Calculated properties

Compound; System; Functional; Remark; ΔG‡ at 80 °C (maximum rise in G from the reactants or any prior minimum) [kJ mol⁻¹]; log10 of the Eyring rate constant per bond (s⁻¹) at 80 °C and 1 M preassociated etchant
Si–N bond cleavage in Si(NHSiH₃)₂(NH₂)-NHSiH₃ (a silicon nitride cluster model) by HF₂⁻ with NH₄⁺ in aqueous solution; 3 further explicit waters, etchant at 1 mol/L, its parts already together, associative path; ωB97M-V/SMD//B3LYP-D4; "this method missed its lab check; the change with temperature is unreliable; probably overstates the barrier, as another protonated group would leave first; ωB97M-V's Si-N barriers are far below those from measured etch rates"; 48.2; 5.7